First-principles data

r²SCAN+D3(BJ) predicts that trigonal Hf2SnS5Se in P3m1 has a median energy of the optical transitions of 5.245 eV.

r²SCAN predicts that monoclinic Be2Si2NAs3 in C2 has a median energy of the optical transitions of 4.975 eV.

HSE06+BSE predicts that monoclinic TeSe3O8 in Pm (+2% uniaxial strain parallel to [010]) has a median energy of the optical transitions of 6.412 eV.

mBJ predicts that monoclinic LuScC3N6 in Cm has a median energy of the optical transitions of 7.667 eV.

vdW-DF2 gives BaAlCuS3 in Cmcm a median energy of the optical transitions of 5.468 eV.

HSEsol predicts that trigonal Ag3AlGa2S6 in P31m (P31m site ordering, fraction of unlike pairs = 67%) has a median energy of the optical transitions of 5.949 eV.

PBEsol gives tetragonal Sr2TeSe2 in I4/mmm a median energy of the optical transitions of 3.813 eV and a hole mass (harmonic mean over directions) of 0.510 m_e.

mBJ predicts that GeSnO3 in Pm-3m has a median energy of the optical transitions of 5.527 eV.

LAK predicts that InAl4As4Sb in I-4m2 has a median energy of the optical transitions of 4.587 eV.

AK13 predicts that cubic germanium tetrafluoride (GeF4) in I-43m (under 1 GPa) has a median energy of the optical transitions of 15.40 eV.

PBEsol predicts that CsGeBr3 in P4/mmm has a median energy of the optical transitions of 2.991 eV.

AK13 predicts that orthorhombic In2GaAlN4 in Amm2 ([100] axis strained by +1%, remaining dimensions unchanged) has a median energy of the optical transitions of 7.129 eV.

PBEsol gives monoclinic TiGeO4 in C2/m a median energy of the optical transitions of 6.722 eV.

WC gives monoclinic Mg2HgZnS4 in Cm a median energy of the optical transitions of 5.725 eV.

TM gives monoclinic silver tantalate (AgTaO3) in C2/m a median energy of the optical transitions of 6.699 eV.

PBEsol predicts that α-PbO2-type tin dioxide (-2.4% uniaxial strain parallel to [001]) has a median energy of the optical transitions of 8.335 eV, an energy relative to the unstrained cell of 4.890 meV/atom and a uniaxial stress, positive in tension of -5.226 GPa.

PBEsol predicts that CsTaF6 in R-3m has a median energy of the optical transitions of 12.53 eV.

TASK predicts that Pb3SnSe3Te in Amm2 (-1% biaxial strain in the (001) plane) has a median energy of the optical transitions of 3.152 eV.

PBEsol gives orthorhombic tantalum pentoxide (Ta2O5) in Pnma a median energy of the optical transitions of 7.224 eV.

r²SCAN predicts that monoclinic LaAlSe2 in Cm has a median energy of the optical transitions of 3.307 eV.

PBEsol predicts that rhombohedral GaB4N3P2 in R3m has a median energy of the optical transitions of 7.105 eV.

PBEsol predicts that Rb2CsYF6 in Fm-3m (remark: doubtful: two programs disagree under PBEsol) has a median energy of the optical transitions of 13.21 eV.

mTASK gives monoclinic Al4S2Se3Te in Pm a median energy of the optical transitions of 7.206 eV.

B1WC gives NaCd2InS4 in Amm2 a median energy of the optical transitions of 6.532 eV.